When the (10-10) trigonal Al1 La2 Pd6 surface [P-3m1, no. 164] (t_film = 9.9 Å) is calculated with DFT-r2SCAN, the mean distance to the nearest neighbour is 2.574 Å, the distance between the film's outermost nuclei is 8.233 Å and the shortest distance between two atoms is 2.434 Å.
We ran DFT-r2SCAN on the (001) tetragonal Ir8 Pd1 surface [I4/mmm, no. 139] (t_film = 5.7 Å) and found that its mean distance to the nearest neighbour is 2.654 Å, its distance between the film's outermost nuclei is 3.976 Å and its shortest distance between two atoms is 2.633 Å.
We ran r2SCAN+D3(BJ) on an isolated sheet of rhombohedral Ga1 In1 S1 Se2 [R3m, no. 160] (3-layer slab) and found that its mean distance to the nearest neighbour is 2.431 Å, its height between the outermost atoms is 25.19 Å and its mean spacing of the layers is 9.464 Å.
We ran DFT-r2SCAN on the (100) tetragonal Ca1 Si2 Zn2 surface [I4/mmm, no. 139] (t_film = 8.3 Å) and found that its mean distance to the nearest neighbour is 2.551 Å, its distance between the film's outermost nuclei is 6.330 Å and its shortest distance between two atoms is 2.362 Å.
We ran DFT-PBEsol on the (100) tetragonal Co1 O6 Pt1 Sr2 surface [I4/m, no. 87] (t_film = 7.9 Å) and found that its mean distance to the nearest neighbour is 1.994 Å, its distance between the film's outermost nuclei is 7.514 Å and its shortest distance between two atoms is 1.666 Å.
When the (110) surface of MgZrNi2Bi2 [I-42d] (10.9 Å film) is calculated with DFT-r2SCAN, the mean distance to the nearest neighbour is 2.603 Å, the distance between the film's outermost nuclei is 9.244 Å and the shortest distance between two atoms is 2.433 Å.
When a (11-20) thin film of Cu2 Mg1 Se2 (thickness: approx. 8 Å, indexing: ordered cell, substitution: S for outermost Se) is calculated with DFT-PBEsol, the mean distance to the nearest neighbour is 2.338 Å, the height between the outermost atoms is 6.101 Å and the distance from a replaced site to the nearest atom of the rest of the film is 2.230 Å.
We ran HSE06+D3 on an isolated sheet of monoclinic Mo1 Re1 Se6 Ta1 [Cm, no. 8] (3-layer slab) and found that its mean distance to the nearest neighbour is 2.507 Å, its height between the outermost atoms is 16.57 Å and its mean spacing of the layers is 6.605 Å.
We ran DFT-r2SCAN on the (010) monoclinic Au1 Co1 S2 surface [P2/c, no. 13] (t_film = 16.6 Å) and found that its mean distance to the nearest neighbour is 2.235 Å, its distance between the film's outermost nuclei is 15.06 Å and its shortest distance between two atoms is 2.118 Å.
We ran DFT-r2SCAN on pyrochlore Lu2Ge2O7 and found that its mean distance to the nearest neighbour is 1.964 Å, its lattice constant a is 9.837 Å and its mean distance from Ge to its 6 nearest neighbours is 1.901 Å.
When the (110) antifluorite Rb2O surface [Fm-3m, no. 225] (t_film = 19.0 Å) is calculated with DFT-HSE06, the mean distance to the nearest neighbour is 2.837 Å, the distance between the film's outermost nuclei is 16.89 Å and the shortest distance between two atoms is 2.721 Å.
When the (110) surface of Pd2Au6Al [C2/m] (8.7 Å film) is calculated with DFT-PBEsol, the mean distance to the nearest neighbour is 2.612 Å, the distance between the film's outermost nuclei is 7.853 Å and the shortest distance between two atoms is 2.384 Å.